DFT results

We ran r2SCAN ΔSCF on r2SCAN+rVV10 geometries on a surface Al atom (bonded to 3 O, and to O of the adsorbate; 0.3 Å above the adsorbate-free surface's top heavy atom) beside intact adsorbed H2O2 on clean (0001) face of Al₂O₃ in the alpha phase (adsorbed at a surface density of 0.73 × 10¹⁴ per cm²) (remark: its calibration, in a metal, may not carry over) and found that its Al 2p3/2 XPS binding energy referred to the vacuum level of the surface before adsorption and calibrated to a single measured peak is 78.84 eV.